First-principles data

The reaction GeH3(g) + H* → GeH4(g) (abstraction by a radical) at a surface Ge atom next to Ge on (2×1) phase of H-capped Si(001) (2.36 nm² supercell) was studied in r²SCAN+rVV10, where its ZPE correction to the reaction energy from separated reactants to separated products equals 0.06 eV.
Within HISS, B on Si's site next to P on Si's site in alpha-quartz SiO2 [P3221] (net spin 1 μB at charge -1 and 0 μB at charge -2, in a metastable form at charge -1) (remark: one charge is never the lowest (negative U); the pair isn't bound at some charges; one vibration describes it poorly; such values missed their lab check) is found to have a SHR in charge state -1, from the geometry of charge state -2 of 67, a ħω_eff, charge state q = -1, along the -1/-2 configuration coordinate of 44 meV, a SHR in charge state -2, from the geometry of charge state -1 of 53, a ħω_eff, charge state q = -2, along the -1/-2 configuration coordinate of 54 meV and a full width at half maximum of the emission band at 0 K for hole capture at charge -2 of 0.51 eV.
the gas-phase protolysis Ru(CH3)Cp(CO)2 + HCOOH → Ru(HCOO)Cp(CO)2 + CH4 was studied in transition-state theory with Eckart tunneling on ωB97M-V//ωB97X-D3(BJ) (remark: this method missed its lab check on rates; one step's saddle wasn't found in DFT), where its base-10 logarithm of the limiting high-pressure rate constant k∞ in cm³ molecule⁻¹ s⁻¹ at 100 °C equals -29.3, its base-10 logarithm of the limiting high-pressure rate constant k∞ in cm³ molecule⁻¹ s⁻¹ at 200 °C equals -26.2, its base-10 logarithm of the limiting high-pressure rate constant k∞ in cm³ molecule⁻¹ s⁻¹ at 300 °C equals -24.1 and its base-10 logarithm of the limiting high-pressure rate constant k∞ in cm³ molecule⁻¹ s⁻¹ at 400 °C equals -22.6.
Within r²SCAN+rVV10, initially bare rutile TiO2(110), after replacing 0.9 O per nm² by S (1.15 nm² surface cell) (remark: sensitive to the slab's thickness) is found to have a mean Bader charge before modification of surface Ti bonded to 1 S of the added atoms of 2.34 e, a ⟨q_Bader⟩ after modification, surface Ti coordinated by 1 added S of 2.24 e, a mean d(Ti–O) of intact back bonds, pre-modification, surface Ti receiving 1 added S of 2.011 Å and a mean d(Ti–O) of intact back bonds, post-modification, surface Ti with 1 added S of 2.005 Å.
An N atom (bonded to 2 H and N; accepting an H bond from N, donating an H bond to O) of intact adsorbed N2H4 on aminated m-HfO2(001) with 3.8 bridging NH2/nm² and 3.8 bridging OH/nm² (surface coverage 0.95 nm⁻²) was studied in HSE06 ΔSCF on r²SCAN+rVV10 geometries (remark: its lab check passed, but had no case like this; the surface is metastable, as it has a lower form), where its binding energy Eb of the nitrogen 1s level with respect to the vacuum level of the surface without adsorbates (calibrated to one measured line) equals 405.10 eV.
A Ga atom (bonded to 4 O; 3.49 Å from the defect) at interstitial H (charge -1; as H on metal; nearest metals Zn at 1.7 Å, Zn at 1.8 Å, Ga at 3.0 Å, Ga at 3.1 Å and Ga at 3.1 Å) in non-crystalline Ga-Zn oxide of metal composition Ga:Zn = 1:1 was studied in HSE06 on r²SCAN geometries (remark: such values missed their lab check; a learned potential made the glass; usually not the lowest form at this charge), where its ⁷¹Ga QCC (C_Q) equals 13.7 MHz.
interstitial O near the a-HfO2/a-SiO2 interface (site 1.0 Å deep on the a-HfO2 side of interface 2, coordination 2 Hf + 1 O for q = +2, 2 Hf + 1 Si for q = -2) was studied in HSE06 (remark: one site in one model; a metastable level; the defect moves or rebonds away from this site; this method missed its lab check; includes rebonding), where its ΔQ (0/-1) equals 5.5 amu^½ Å.
Within HISS, Au on Zr's site in monoclinic ZrO2 [P21/c] (net spin 1 μB at charge -4 and 0 μB at charge -5) (remark: it has rearranged away from the named sites; one charge is never the lowest (negative U); an unsure charge correction; the host also self-traps holes; such barriers missed their lab check, and real ones can be far lower) is found to have a nonradiative hole capture barrier in the Marcus approximation, charge state -5 before capture of 2.02 eV.
The etch step (*Si)2(*SiBr)SiBr + Cl2(g) → (*Si)2SiBrCl + *SiBrCl (Cl2 breaking the Si-Si dimer bond) on bromine-passivated Si(100)-2×1 surface with one bromine atom on each dimer atom (1.18 nm² surface cell) was studied in r²SCAN+rVV10 (remark: its k-points omit Γ, so the gap may be too wide), where its highest occupied level of the slab relative to the vacuum level before reaction equals -5.95 eV and its slab LUMO energy vs. vacuum before the reaction step equals -4.47 eV.
the dissociation step *SiF3CH3 → *CH3 + *SiF3 on the (110) facet of CoSi2 terminated by both Co and Si was studied in r²SCAN+rVV10//rev-vdW-DF2 (remark: the same calculation in rev-vdW-DF2 missed its lab check; DFT didn't follow the whole path), where its reaction barrier measured from the adsorbed reactant equals 0.88 eV and its saddle-point energy with respect to the gaseous reactant equals 0.50 eV.
Within harmonic transition-state theory on optB88-vdW//rev-vdW-DF2, the reaction Al(CH3CH(CH2)CH3)(EtCp)* → Al(EtCp)* + CH3CH(CH2)CH3* on Al/Ru-terminated RuAl(110) (remark: the same calculation in rev-vdW-DF2 missed its lab check on barriers; an adsorbate's ring lies on the surface, and has nearly left its metal) is found to have a log10 of the forward rate constant in s⁻¹ at 200 °C of 5.8, a log10 of the forward rate constant in s⁻¹ at 300 °C of 6.9 and a log10 of the forward rate constant in s⁻¹ at 400 °C of 7.7.
Within r²SCAN+rVV10, the reaction Si2H6(g) + Cl* → SiH3* + SiH3Cl(g) (exchange with a surface group; the two bonds swap partners) at a surface Ge atom on Cl-covered Ge(001)-2×1 (2.56 nm² cell) (remark: not checked against measurements) is found to have an E_ads of the unreacted molecule (negative = bound) of -0.23 eV, an energy change on going from the separated reactants to the separated products of -0.75 eV, an energy of the adsorbed products relative to the separated reactants, before desorption of -0.88 eV and an energy needed to release the adsorbed product into the gas phase of 0.13 eV.
Within HSE06 on r²SCAN geometries, an O atom (neighbours Ga at 1.80 Å (which has 4 O), Ga at 1.98 Å (5 O), In at 2.19 Å (4 O); 2.37 Å from the defect) at an O vacancy with one H 2.8 Å away (charge 0; as H on metal; the missing O was bonded to 1 In and 2 Ga; the metals nearest to the vacant site are Ga at 2.1 Å, In at 2.2 Å, Ga at 2.6 Å, In at 2.8 Å and Ga at 3.2 Å) in non-crystalline In-Ga oxide of metal composition In:Ga = 1:5 (remark: a learned potential made the glass; this form is never the stable one in HSE06) is found to have an integrated s spin density within the atom's PAW sphere of 0.005 electrons and a p-orbital spin population in the atom's PAW sphere of 0.060 electrons.
Within optB88-vdW//rev-vdW-DF2, Al(CH3)F(ads) → Al(CH3)(ads) + F(ads) on Al-terminated D023-ZrAl3(110) (remark: this method puts whole depositions too far uphill) is found to have a reaction energy at infinite separation of the adsorbed species of 0.22 eV.
V_Si near the SiO2/4H-SiC(11-20) interface (site coordinated to 4 C in the 4H-SiC layer, at a distance of 5.3 Å from interface 1) was studied in HISS (remark: one site in one model; the defect moves or rebonds away from this site; the same calculation in HSE06 missed its lab check), where its effective correlation energy U for defect charge q = +1 equals 0.94 eV, its effective correlation energy U for defect charge q = 0 equals -0.52 eV and its effective correlation energy U for defect charge q = -1 equals 0.98 eV.
Within RPBE//rev-vdW-DF2, CH2CCHC* → CH2C* + CHC* on Ir(111) precovered with 3.9 C atoms/nm² (surface cell area 1.03 nm²) (remark: the layer rearranges into a higher form than its reference, and a lower one may exist; the search may have missed a lower arrangement of the layer) is found to have a reaction barrier measured from the adsorbed reactant of 1.65 eV, a reverse activation barrier from the separately adsorbed products of 1.08 eV and a difference in gas-referenced transition-state energy between the covered and clean surfaces (covered − clean) of 1.09 eV.
Within DD-PBE0 on HSE06 geometries, the vacancy-Sn pair (V_Ga–Sn_Ga) in GaN (gallium(III) nitride) (charge 0, spin 1, about Cs symmetry, nucleus: Ga with 4 N at 1.92 to 1.96 Å, 1.92 Å from the atom with the most spin, mean of 2 alike) is found to have a ⁶⁹Ga quadrupolar coupling constant CQ of 11.6 MHz and a ∫(ρ↑ − ρ↓) dV over the atom's Voronoi cell of -0.004 electrons.
Within r²SCAN-D4/SMD//B3LYP-D4, water-induced Si–F scission in Si(OH)3-F under aqueous conditions (4 additional explicit water molecules, pure water, associative mechanism) (remark: this method missed its lab check; in ωB97M-V/SMD it lies below a neighboring minimum, so is no barrier from that side) is found to have a Gibbs free energy of the second transition state (H transfer) relative to the separated reactants at 25 °C of 27.6 kJ mol⁻¹.
The H-Al pair (H_i–Al_Zn) in ZnSe (zinc(II) selenide) (charge 0, C3v symmetry, local vibrational mode: the 2nd highest of 3, a bend or wag of H across its bond to Al, 2-fold degenerate) was studied in r2SCAN, where its fraction of the mode's kinetic energy localized on the defect's H atom equals 0.99.
A Cl atom (bonded to W; one of 2 alike) of intact adsorbed WCl5 on Ru(0001), with a quarter layer of O in hcp hollows (2×2) (coverage 0.99 per nm²) was studied in RPBE ΔSCF on r²SCAN+rVV10 geometries (remark: its lab check passed, but had no case like this), where its Cl 2p3/2 core-level binding energy relative to EF (calibrated against one experimental peak) equals 197.58 eV.
Within r2SCAN, polar orthorhombic (Pca21) HfO2 with La on 3.12% of the cation sites and V on 3.12% of the cation sites (stress-free, one quasi-random Hf30LaVO64 cell, lowest unconstrained path found for polarization reversal in 32 formula units) (remark: not checked against measurements) is found to have a polarization reversal barrier of 39.1 meV per formula unit.
Within r²SCAN+rVV10, the reaction O-H* + Si2Cl6 → O-Si(SiCl3)Cl2* + HCl (first ligand exchange; SiCl3 = trichlorosilyl) on a-InGaZnO4 with 6.9 OH/nm² (1.16 nm² surface cell) (remark: this method missed its lab check on barriers; a barrierless path may exist; a higher saddle may lie on the way; a lower path may exist; one patch of a glass that a learned potential made) is found to have an ETS relative to separated reactants of -0.54 eV and a ΔE‡_rev (adsorbed products) of 0.76 eV.
a Ge dangling bond (backed by three Ge) near the interface of Al2O3 on Ge(001) (0.6 Å into the Ge from interface 2, the lower (001) face of Ge against Al2O3, total charge -1, reaction: Ge-H + H in a bond of the channel → bare Ge + H2) was studied in HSE06 + transition-state theory with a kT/h prefactor (remark: one path at one site in one model; the bonds that change differ from those named; the products have a lower arrangement; not checked against measurements), where its decadic logarithm of the ZPVE-corrected rate constant of the reverse reaction in s⁻¹ at 125 °C equals -1.0 and its decadic logarithm of the ZPVE-corrected rate constant of the reverse reaction in s⁻¹ at 400 °C equals 4.9.
Within r²SCAN+rVV10 with HSE06 band edges, K substituting for Al (K_Al) in Al4Sb3As [P-43m] (chemically ordered alloy, elemental reservoirs (Δμi = 0 for all species)) (remark: not converged with the cell's size; not checked against measurements) is found to have a formation energy (EF = Eg/2) of 2.36 eV and a q minimizing the formation energy E_f(q) at EF = Eg/2 above the VBM of -1 e.
Within r²SCAN+rVV10//rev-vdW-DF2, AlHCp adsorbed on Al-terminated Ni2Al3(10-11) (remark: the same calculation in rev-vdW-DF2 missed its lab check) is found to have a formation energy (reference species: Al(s), CH4(g), H2(g)) of 5.33 eV.
Within HSE06-D3(BJ)//r²SCAN+rVV10, the ligand transfer F* + SiBr4 → Br* + SiFBr3, which hands Br to a top Al atom (originally bonded to 2 O and 2 F) on amorphous Al2O3 with 7.2 F per nm² (1.11 nm² cell) (remark: r2SCAN+rVV10 missed its lab check on barriers; one patch of a glass that a learned potential made; the surface is metastable, as it has a lower form) is found to have an energy barrier from the adsorbed state of 0.80 eV, a transition state energy with respect to the separated reactants of -0.06 eV, a barrier for the reverse step, starting from the adsorbed products of 0.79 eV and an overall barrier including desorption (largest rise from any state to a later one) of 0.80 eV.
Within rev-vdW-DF2, MoOCl4 adsorbed on Mo(321) with a precoverage of 7.2 CO nm⁻² (surface cell area 1.11 nm²) (remark: this method missed its lab check on clean surfaces; the layer rearranges into a higher form than its reference, and a lower one may exist; it may split as it lands) is found to have an E_ads (negative if bound) of -4.49 eV and a weakening of adsorption relative to the clean surface (positive if weaker) of 2.38 eV.
Within optB86b-vdW on r²SCAN geometries, Ge substituting for Nb (Ge_Nb) in NbN (niobium mononitride) [P-6m2] (chemical potentials bounded by the elemental phases or spontaneous vacancy formation, competing compounds not considered) (remark: not checked against measurements) is found to have a Ge impurity formation energy in the Nb-rich limit, referenced to bulk Ge of 4.46 eV and a Ge impurity formation energy in the N-rich limit, referenced to bulk Ge of 1.79 eV.
Ar diffusion along the Σ5 (210)[001] symmetric tilt grain boundary in fcc Rh was studied in PBEsol (remark: the same calculation in r2SCAN missed its lab check), where its solute segregation energy from the preferred site in bulk rhodium (negative for binding) equals -2.09 eV.
Within RPBE//rev-vdW-DF2, the SiI3N(CH3)2 adsorbate on the Si termination of HfSi(210) (axis convention b < c < a) (remark: the same calculation in rev-vdW-DF2 missed its lab check; an adsorbate has partly split; some starts fell apart, so it may be short-lived) is found to have an E_ads (negative if bound) of -0.78 eV and an E_f vs. CH4(g), NH3(g), SiH4(g), HI(g) and H2(g) of -0.57 eV.
Within CCSD(T)//ωB97X-D3(BJ), the gas-phase dissociative ionization e⁻ + SeCl(SMe) → SeCl + SMe⁺ (rearranged) + 2 e⁻ (remark: not checked against measurements) is found to have a thermodynamic energy threshold E_thr at 0 K of 10.29 eV.
the aqueous-phase HCl attack that cleaves the Ge–O bond of the Ge-silicate model cluster GeF3-OSi(OH)3 (with 3 extra water molecules treated explicitly, 1 mol L⁻¹ preassembled etchant, via an associative pathway) was studied in ωB97M-V/SMD//B3LYP-D4 (remark: this method missed its lab check), where its free-energy difference at 25 °C (fifth transition state, with Ge–O cleavage, minus separated reactants) equals -12.5 kJ mol⁻¹ and its G_rel of the product complex (25 °C, reference: infinitely separated reactants) equals -46.5 kJ mol⁻¹.